First-principles data

compound, method, remark, result
CNH* → NH* + C* on Si-terminated NiSi₂(111), harmonic transition-state theory on r²SCAN+rVV10//rev-vdW-DF2, the same calculation in rev-vdW-DF2 missed its lab check on barriers; the surface itself rearranges; a lower minimum than the products' lies just after the saddle, "log10 of the site-normalized backward rate constant in s⁻¹ at unit coverages, 300 °C 8.0"
surface decomposition of SiClI₃* to SiClI₂* + I* on the Si termination of tetragonal-phase MoSi₂(112), harmonic transition-state theory on RPBE//rev-vdW-DF2, the saddle is mainly another motion than the bond's breaking; further bonds break past the saddle, "log10 of the site-normalized backward rate constant in s⁻¹ at unit coverages, 300 °C 8.3; log10 of the reaction probability per incident gas molecule at 300 °C -0.2"
reaction Mo((CH3)3CN)2Cl* → Mo((CH3)3CN)2* + Cl* on Mo(110), harmonic transition-state theory on RPBE//rev-vdW-DF2, "a ligand is bound by another atom than usual; the barrier may be too low, as DFT didn't follow the whole path", "log10 of the site-normalized backward rate constant in s⁻¹ at unit coverages, 300 °C 1.4"
ligand detachment step on CoSi₂(111) with Si termination (Co(CH₃N(CH₃)CH₂CHN(CH₃)CH₃)Cl₂* → CoCl₂* + CH₃N(CH₃)CH₂CHN(CH₃)CH₃*), harmonic transition-state theory on rev-vdW-DF2, "this method missed its lab check on barriers; the barrier may be far too high, as the path may not begin at the reactant's lowest pose; no saddle was found on the path", "log10 of the site-normalized backward rate constant in s⁻¹ at unit coverages, 300 °C 3.9"